- BaB₂C₅ (C2, monoclinic): DFT (PBEsol) total magnetic moment per atom 0.0 Bohr magnetons per atom
- K₆HCl₃ (P3m1, trigonal): r2SCAN+rVV10 crystal density 1.55 g/cm^3, E_hull (compound itself excluded from the hull) 34 meV per atom, cohesive energy Ec 2.58 eV atom⁻¹, Fermi-level density of states 0.16 per eV per atom
- beryllium arsenide (BeAs₂) (C222₁, orthorhombic): HSE06, on the structure from r2SCAN high-frequency dielectric constant (HSE06) 8.81
- Cs₂H₂S (P4mm, tetragonal): r2SCAN+rVV10 total magnetic moment per atom 0.0 Bohr magnetons per atom
- Th₂SbO₃ (I4/mmm, tetragonal): r2SCAN meta-GGA total magnetic moment per atom 0.0 Bohr magnetons per atom
- Cd₂RbAs₂H (I4mm, tetragonal): r2SCAN meta-GGA crystal density 5.08 g/cm^3
- CuLu₃SiS₇ (P6₃, hexagonal): r2SCAN, for one domain at 0 K absolute c-axis piezoelectric strain coefficient d33 48.7 pC/N
- Rb₂SeI₂Cl₄ (I4/m, tetragonal): r2SCAN+rVV10 cell volume per atom 32 Å³/atom
- CaNiCd2 (Cmcm): r2SCAN meta-GGA calculated bandgap energy 0.0 eV
- Cd₂LiBrCl₄ (P3m1, trigonal): r2SCAN+D4 cell volume per atom 25 Å³/atom
- NH₃OF₄ (R3, rhombohedral): r2SCAN+rVV10 crystal density 1.40 g/cm^3, E_hull (compound itself excluded from the hull) 39 meV per atom, cohesive energy Ec 3.27 eV atom⁻¹
- rubidium cadmium germanide (Rb₂CdGe₄) (Imm2, orthorhombic): r2SCAN+rVV10 total magnetic moment per atom 0.0 Bohr magnetons per atom